amorphous SiO2 surface with an OH density of 4.1 nm⁻², etch step (*O)2Si(OH)2 + HF(g) + NH3(g) → (*O)SiF(OH)2 + *OH + NH3(g) (HF breaking the Si-O back bond, with NH3 as the proton's relay), initial d(Si–O) = 1.60, 1.63, 1.64, 1.64 Å at one Si site, 1.45 nm² supercell | HSE06-D3(BJ)//r²SCAN+rVV10 (remark: r2SCAN+rVV10 missed its lab check on barriers; a higher saddle may lie on the way; one patch of a glass that a learned potential made; one site of one small amorphous model; the saddle covers only a later part of the step; the surface is metastable, as it has a lower form) | forward activation barrier starting from the adsorbed reactant 0.71 eV | transition-state energy vs. reactants at infinite separation -1.05 eV